Calculated properties

crystal & space group & system & measured & method & result \\
\hline
rhombohedral ordered Cd0.8Zn0.2Se & R3m & - & - & evGW0 & calculated bandgap 1.87 eV \\
tetragonal ZrHf2Ge2 & P4/mbm & - & - & r2SCAN, from the optical spectrum & ħω_p (Drude) 3.55 eV \\
orthorhombic GaInTe & Imma & - & - & r2SCAN & ΔE_f -0.20 eV per atom \\
hexagonal Fe4LuB & P6/mmm & (20-21) face & - & r2SCAN & surface energy γ 2.43 J/m² \\
H-lanthanum borate & P21/m & - & - & HSE06 & calculated bandgap 6.25 eV \\
monoclinic ordered AgAlTe0.5Se1.5 & C2 & - & - & r2SCAN+rVV10 & density 5.13 g/cc; formation energy ΔE_cp relative to the most competing phases 26 meV per atom; cohesive energy per atom 3.67 eV per atom \\
tetragonal TaZrN & P4/nmm & - & - & r2SCAN & intermediate principal plasma energy normalized to the largest 1; flat-surface absorptance averaged over the solar spectrum 41 %; daylight transmittance at a film thickness of 10 nm 31 %; −ε_1/ε_2 at 633 nm 0.31; 633 nm reflectivity 59 %; reflectivity difference ΔR between polarisations at λ = 633 nm 5 points \\
orthorhombic ordered Mg2.5Zn0.5N2 & Pmmn & - & - & Boltzmann equation in the hybrid HSE06 & wave-like tunneling fraction of κ_L at 300 K from the Boltzmann transport equation with HSE06 9.13 %; κ_L,max/κ_L,min at 300 K (HSE06, BTE) 1.50; min. principal κ_L (300 K, BTE, HSE06) 5.35 W m⁻¹ K⁻¹; mean frequency-normalised phonon linewidth at 300 K from HSE06 Boltzmann transport 2.43 %; average lattice thermal conductivity at 300 K from the Boltzmann transport equation (HSE06) 7.01 W m⁻¹ K⁻¹; HSE06 mean lattice thermal conductivity κ_lat at 300 K including boundary scattering in 20 nm grains 3.23 W m⁻¹ K⁻¹ \\
delafossite cuprous ferrite & - & - & density = 5.503 g/cm³ (delafossite, calculated from lattice constants, X-ray cell) & r2SCAN+U+rVV10 & density 5.54 g/cc; formation energy ΔE_cp relative to the most competing phases 10 meV per atom \\
tetragonal TaHfN & P4/nmm & - & - & derived from Eliashberg theory (on r2SCAN's linear response, with PBEsol's spin-orbit correction) & J_d (clean limit) 33.6 MA/cm² \\
triclinic Zr3La2CaSr2O12 & P1 & - & - & HSE06 & calculated E_g^dir 5.10 eV \\
cubic BiYBa2O6 & Fm-3m & (210) face & - & r2SCAN+rVV10 & surface energy γ 1.43 J/m² \\
orthorhombic AlBa3O5 & Pnma & - & - & r2SCAN & density 5.58 g/cc; formation energy ΔE_cp relative to the most competing phases 46 meV per atom; cohesive energy per atom 5.51 eV per atom \\
orthorhombic Ta8RaO14 & Pbam & - & - & r2SCAN & volume per atom 12.6 Å^3/atom \\
hexagonal MnScGe & P-62m & - & - & r2SCAN & G 65 GPa; E 159 GPa \\
trigonal Zn2SrAs2 & P-3m1 & - & - & r2SCAN+rVV10 & B_0 64 GPa \\